TiHfCd2O6 (space group R3, No. 146)
functional: DFT-PBE
direction-averaged hole mass mh (harmonic mean): 1.504 mₑ

Ga2YLaO6 (space group P4/mmm, No. 123)
functional: DFT (LDA)
direction-averaged hole mass mh (harmonic mean): 0.840 mₑ